DFT results

Crystal; System; Method; Remark; Result
reaction Cu(hfac)(cod)* → Cu(CF3C(O)CC(CF3)O)(cod)* + H* on Al/Cu-terminated η2-CuAl(001) (axes b < c < a); cod: 1,5-cyclooctadiene, hfac: hexafluoroacetylacetonate; RPBE//rev-vdW-DF2; "this method puts whole depositions too far uphill; an adsorbed state has a lower form, perhaps behind a barrier"; reaction energy (each species adsorbed separately) 0.67 eV
clean Si(001)-(2×1) with rebonded SB steps; "reaction C2H2(g) → C2H2* (addition to dangling bonds; one C atom bonds to each site) at two neighbouring rebonded atoms at a step's foot (bare Si and bare Si), A = 4.73 nm² per surface cell"; r²SCAN+rVV10; "not checked against measurements; a structure isn't fully relaxed; the steps were kept buckled, though a level form with spins is lower in some methods"; reaction energy (from the separated reactants to the product) -3.31 eV
breakdown of CH2C(CH)CH2 already adsorbed on Hf/N-terminated HfN(100) into CH2CCH* and CH2*; -; optB88-vdW//rev-vdW-DF2; not checked against measurements; reaction energy (each species adsorbed separately) 0.73 eV
Ge(001)-(2×1):H surface, apart from the reacting sites; reaction I* + H* → HI(g) (recombinative desorption) at the two atoms of one dimer (Ge-I and Sn-H), A = 2.56 nm² per surface cell; HSE06-D3(BJ)//r²SCAN+rVV10; not checked against measurements; "reaction energy (to the separated products) 2.14 eV; reaction energy (to the adsorbed products, before desorption) 1.57 eV; desorption energy of the gaseous product 0.57 eV"
the reaction AlI2* → AlI* + I* on Al-terminated NiAl(100); -; r²SCAN+rVV10//rev-vdW-DF2; "this method puts whole depositions too far uphill; an adsorbate has partly split"; reaction energy (each species adsorbed separately) -0.73 eV
Ru(10-10) with 1.1 Cl/nm² on the terrace; etch step *RuCl + *Cl → RuCl2(g) (the Ru is an adatom, and takes Cl from the terrace), surface area of 0.92 nm² per cell; r²SCAN+rVV10; "not checked against measurements; r2SCAN+rVV10's magnetism here may be an artefact; the open-shell product is less sure"; "reaction energy (to the separated products) 6.02 eV; desorption energy of the gaseous product 5.73 eV; desorption energy of the gaseous product (from its lowest adsorbed form found) 6.07 eV"
OH-containing amorphous SiO2 (OH/Si molar ratio 1/6, cell composition Si36O75H6); reaction Si-O + HBr → Si-Br + H-O of one molecule with one Si-O bond, one representative site, d(Si–O) = 1.59 Å, ∠Si–O–Si = 172°, attacked Si bound to 4 O, leaving O to 2 Si; r²SCAN on r²SCAN+rVV10 geometries; "the same calculation in r2SCAN+rVV10 missed its lab check on reaction energies; the glass is a bond-switching model; the attacked bond doesn't fully break"; reaction energy (from the free gas and the empty glass, negative if favourable) 1.63 eV
splitting of CH2CH2N(CH2)CH2* into CH2CH2NCH2* and CH2* on the Ni2Al3(10-11) surface with aluminum as the outermost layer; -; RPBE//rev-vdW-DF2; not checked against measurements; reaction energy (each species adsorbed separately) -0.64 eV